| crystal | space group | system | method | theoretical electronic band gap [eV] |
|---|---|---|---|---|
| AgInBi | F-43m | (110)-oriented surface, 4.8-Å-thick slab | HSE03 | 0.0 |